Calculated properties

According to PET-MAD-S 1.6 (machine-learned potential), CdHg₆S₇ [R3m] has a lowest zone-centre optic mode frequency (negative when imaginary) of 13.55 cm^-1.

At the r2SCAN+D3(BJ) level, ordered Zr₀.₅Ti₀.₅Se₂ [P2/m] (-3% uniaxial deformation along [010]) shows a lowest zone-centre optic mode frequency (negative when imaginary) of -80.92 cm^-1.

According to DFT (PBEsol), ordered Hf₀.₅Ti₀.₅PdW [Imm2] has a lowest zone-centre optic mode frequency (negative when imaginary) of -33.20 cm^-1.

According to DFT (PBEsol), chalcopyrite copper indium diselenide has a lowest zone-centre optic mode frequency (negative when imaginary) of 55.10 cm^-1, a direction-averaged lattice contribution to the thermal conductivity at room temperature of 7.477 W/(m K), a κph(300 K) perpendicular to the c axis of 7.462 W/(m K) and an orientation-averaged phonon thermal conductivity at room temperature for isotopically pure material of 7.538 W/(m K). Measurements on CuInSe2 (I-42d) find a thermal conductivity of 3.7 W/(m K) (chalcopyrite, 300 K) and a thermal conductivity of 0.086 W/(cm K) (273 K).

According to r2SCAN+D3(BJ), MoSSe₃Ti [P3m1] (-0.8% (0001) biaxial strain) has a lowest zone-centre optic mode frequency (negative when imaginary) of 25.67 cm^-1.

According to DFT (r2SCAN), Y2PBi [P4/nmm] has a lowest zone-centre optic mode frequency (negative when imaginary) of -34.44 cm^-1.

According to hybrid DFT (HSE06), Ag₂InSb [R3̄m] (remark: doubtful: it relaxed to a cell whose proportions differ from the given one's by over 8%) has a lowest zone-centre optic mode frequency (negative when imaginary) of 49.69 cm^-1.

At the DFT (r2SCAN) level, GaAs (gallium(III) arsenide) [P4₂/mnm] (+1.2% (001) biaxial strain) shows a lowest zone-centre optic mode frequency (negative when imaginary) of 28.41 cm^-1.

At the DFT (r2SCAN) level, B₃N₂P [Imm2] (+3.6% biaxial strain parallel to (100), zero out-of-plane strain) shows a lowest zone-centre optic mode frequency (negative when imaginary) of 386.1 cm^-1.

At the HSE06+D3 level, AgNCO [P21/m] (+2% biaxial strain in the (001) plane, other dimensions held) shows a lowest zone-centre optic mode frequency (negative when imaginary) of 41.40 cm^-1.

According to rVV10, Br₂ClIn [P1] has a lowest zone-centre optic mode frequency (negative when imaginary) of 51.63 cm^-1.

According to MACE-MPA-0 (machine-learned potential), AgLu₂Pd [P4/mmm] (+1% uniaxial deformation along [110]) has a lowest zone-centre optic mode frequency (negative when imaginary) of 53.85 cm^-1.